Simulation summary

At the MACE-MPA-0 (machine-learned potential) level, V2ZnSe4 (space group Fd-3m, no. 227) shows a longitudinal sound velocity vl (polycrystalline) of 4.207 km/s, a polycrystalline shear wave velocity of 1.973 km/s and a Debye temperature from elastic constants of 237.8 K. At the DFT-PBEsol level, wurtzite SiGe (space group P63mc) shows a longitudinal sound velocity vl (polycrystalline) of 6.321 km/s, a polycrystalline shear wave velocity of 3.787 km/s and a Debye temperature from elastic constants of 448.9 K. According to SevenNet-0 (machine-learned potential), ZnBa (space group Pm-3m, no. 221) has a longitudinal sound velocity vl (polycrystalline) of 2.443 km/s, a polycrystalline shear wave velocity of 1.313 km/s and a Debye temperature from elastic constants of 133.5 K. At the DFT (LDA) level, rock salt SnS (space group Fm-3m, no. 225) shows a longitudinal sound velocity vl (polycrystalline) of 4.543 km/s, a polycrystalline shear wave velocity of 2.534 km/s and a Debye temperature from elastic constants of 295.6 K. Measurements on SnS (Pnma) find a longitudinal speed of sound of 3715 m/s, or 3.715 km/s (ultrasonic pulse echo) and a transverse speed of sound of 1701 m/s (ultrasonic pulse echo). Measurements on SnS (orthorhombic, Pnma) find a Debye temperature of 270 K (80 K).